DFT results

Task: estimate the CCSD(T)//ωB97X-D3(BJ) result for gaseous Ti(OMe)2 (name: dimethoxotitanium) (remark: not checked against measurements).
Answer: vertical ionisation energy (VIE) 6.58 eV, AIE 6.37 eV, vertical electron affinity (VEA) 0.53 eV, adiabatic electron affinity EA_ad 0.57 eV and anion VDE 0.59 eV

Task: estimate the PBE0-D3(BJ)//ωB97X-D3(BJ) result for gaseous SiH3O (name: siloxy radical) (remark: not checked against measurements).
Answer: vertical ionisation energy (VIE) 11.19 eV, adiabatic IP (cation undergoes rearrangement) 6.29 eV, vertical electron affinity (VEA) 2.55 eV and anion VDE 3.41 eV

Task: estimate the r2SCAN-D4//ωB97X-D3(BJ) result for gaseous WFCl3 (name: trichlorofluorotungsten) (remark: not checked against measurements).
Answer: vertical ionisation energy (VIE) 8.28 eV, AIE 8.01 eV, vertical electron affinity (VEA) 1.18 eV, adiabatic electron affinity EA_ad 2.09 eV and anion VDE 3.16 eV

Q: What does r2SCAN-D4//ωB97X-D3(BJ) give for gaseous HfCl(NMe2) (name: chloro(dimethylamido)hafnium) (remark: not checked against measurements; the spin-orbit correction may lower a closed shell slightly too much)?
A: The vertical ionisation energy (VIE) is 6.73 eV, the AIE is 6.34 eV, the vertical electron affinity (VEA) is 0.51 eV and the adiabatic electron affinity EA_ad is 0.60 eV.

Q: What does ωB97M-V//ωB97X-D3(BJ) give for gaseous Ir(Me-amd)(CO)2 (name: dicarbonyl(N,N'-dimethylacetamidinato)iridium) (remark: not checked against measurements)?
A: The vertical ionisation energy (VIE) is 7.55 eV, the AIE is 7.26 eV, the adiabatic electron affinity EA_ad is 0.05 eV and the anion VDE is 0.81 eV.

Q: What does CCSD(T)//ωB97X-D3(BJ) give for gaseous TaCl3 (name: tantalum trichloride) (remark: not checked against measurements; a ground state's spin is unsure)?
A: The vertical ionisation energy (VIE) is 7.68 eV, the AIE is 7.59 eV, the adiabatic electron affinity EA_ad is 1.30 eV and the anion VDE is 1.75 eV.

Task: estimate the B2GP-PLYP-D3(BJ)//ωB97X-D3(BJ) result for gaseous HfCl2(OH) (name: dichloro(hydroxo)hafnium) (remark: not checked against measurements).
Answer: vertical ionisation energy (VIE) 7.58 eV, AIE 7.34 eV, vertical electron affinity (VEA) 0.96 eV, adiabatic electron affinity EA_ad 1.06 eV and anion VDE 1.36 eV

Task: estimate the B2GP-PLYP-D3(BJ)//ωB97X-D3(BJ) result for gaseous TaCl2(OMe) (name: dichloro(methoxo)tantalum) (remark: not checked against measurements).
Answer: vertical ionisation energy (VIE) 6.89 eV, AIE 6.78 eV, vertical electron affinity (VEA) 0.57 eV, adiabatic electron affinity EA_ad 0.80 eV and anion VDE 1.14 eV

Q: What does B2GP-PLYP-D3(BJ)//ωB97X-D3(BJ) give for gaseous SiMe3(Me-amd) (name: (N,N'-dimethylacetamidinato)trimethylsilane) (remark: not checked against measurements)?
A: The vertical ionisation energy (VIE) is 7.87 eV and the AIE is 7.50 eV.

Task: estimate the r2SCAN-D4//ωB97X-D3(BJ) result for gaseous BCl(NEt2) (name: chloro(diethylamido)boron) (remark: not checked against measurements).
Answer: vertical ionisation energy (VIE) 7.82 eV, AIE 6.22 eV, vertical electron affinity (VEA) -0.08 eV, adiabatic electron affinity EA_ad 0.36 eV and anion VDE 0.91 eV

Task: estimate the B2GP-PLYP-D3(BJ)//ωB97X-D3(BJ) result for gaseous TaMe5 (name: pentamethyltantalum) (remark: not checked against measurements).
Answer: vertical ionisation energy (VIE) 8.84 eV, adiabatic IP (cation undergoes rearrangement) 7.60 eV, vertical electron affinity (VEA) 0.08 eV, adiabatic electron affinity EA_ad 0.36 eV and anion VDE 0.72 eV

Task: estimate the B2GP-PLYP-D3(BJ)//ωB97X-D3(BJ) result for gaseous RhCl2 (name: rhodium dichloride) (remark: not checked against measurements).
Answer: vertical ionisation energy (VIE) 9.89 eV, vertical electron affinity (VEA) 3.34 eV, adiabatic electron affinity EA_ad 3.46 eV and anion VDE 3.60 eV

Q: What does PBE0-D3(BJ)//ωB97X-D3(BJ) give for gaseous Ga(vinyl)2 (name: divinylgallium) (remark: not checked against measurements)?
A: The vertical ionisation energy (VIE) is 7.16 eV, the AIE is 6.01 eV, the vertical electron affinity (VEA) is 0.66 eV, the adiabatic electron affinity EA_ad is 1.19 eV and the anion VDE is 1.58 eV.

Q: What does r2SCAN-D4//ωB97X-D3(BJ) give for gaseous HfCl3(dmp) (name: trichloro(3-dimethylaminopropyl)hafnium) (remark: not checked against measurements)?
A: The vertical ionisation energy (VIE) is 8.89 eV, the AIE is 7.72 eV, the adiabatic electron affinity EA_ad is 0.33 eV and the anion VDE is 1.03 eV.

Q: What does ωB97M-V//ωB97X-D3(BJ) give for gaseous InMe2(dmae) (name: (2-dimethylaminoethoxo)dimethylindium) (remark: not checked against measurements)?
A: The vertical ionisation energy (VIE) is 8.25 eV and the AIE is 7.79 eV.

Task: estimate the ωB97M-V//ωB97X-D3(BJ) result for gaseous TeMe(SMe) (name: (methanethiolato)(methyl)tellurium) (remark: not checked against measurements).
Answer: vertical ionisation energy (VIE) 8.12 eV, AIE 7.67 eV, adiabatic electron affinity EA_ad 0.59 eV and anion VDE 1.56 eV

Q: What does r2SCAN-D4//ωB97X-D3(BJ) give for gaseous nBuOH (name: 1-butanol) (remark: this method's mean absolute error is over its lab check's limit)?
A: The vertical ionisation energy (VIE) is 9.78 eV.

Task: estimate the ωB97M-V//ωB97X-D3(BJ) result for gaseous GaMe2(acac) (name: (acetylacetonato)dimethylgallium) (remark: not checked against measurements).
Answer: vertical ionisation energy (VIE) 8.57 eV, AIE 8.19 eV, adiabatic electron affinity EA_ad 0.34 eV and anion VDE 0.70 eV

Q: What does r2SCAN-D4//ωB97X-D3(BJ) give for gaseous Cu(acac) (name: (acetylacetonato)copper) (remark: not checked against measurements; the double hybrid and the other functionals disagree)?
A: The vertical ionisation energy (VIE) is 7.57 eV and the AIE is 7.26 eV.

Q: What does PBE0-D3(BJ)//ωB97X-D3(BJ) give for gaseous SiCl2(NMe3) (name: dichloro(trimethylamine)silicon) (remark: not checked against measurements)?
A: The vertical ionisation energy (VIE) is 7.99 eV, the AIE is 7.18 eV, the adiabatic electron affinity (anion is a weakly bound complex of fragments) is 0.20 eV and the anion VDE (anion is a weakly bound complex of fragments) is 3.07 eV.

Q: What does ωB97M-V//ωB97X-D3(BJ) give for gaseous PhCN (name: benzonitrile)?
A: The vertical ionisation energy (VIE) is 9.74 eV, the AIE is 9.55 eV and the adiabatic electron affinity EA_ad is 0.09 eV.

Q: What does CCSD(T)//ωB97X-D3(BJ) give for gaseous SbS2 (name: antimony disulfide) (remark: not checked against measurements)?
A: The vertical ionisation energy (VIE) is 9.17 eV, the adiabatic IP (cation undergoes rearrangement) is 7.46 eV, the vertical electron affinity (VEA) is 3.17 eV, the adiabatic electron affinity EA_ad is 3.44 eV and the anion VDE is 3.53 eV.

Task: estimate the PBE0-D3(BJ)//ωB97X-D3(BJ) result for gaseous PbOF2 (name: difluorooxolead) (remark: not checked against measurements).
Answer: vertical ionisation energy (VIE) 11.06 eV, AIE 10.79 eV, vertical electron affinity (VEA) 2.57 eV and adiabatic electron affinity EA_ad 4.10 eV

Task: estimate the ωB97M-V//ωB97X-D3(BJ) result for gaseous AlCpH2 (name: (cyclopentadienyl)dihydridoaluminium) (remark: not checked against measurements).
Answer: vertical ionisation energy (VIE) 8.52 eV and AIE 8.24 eV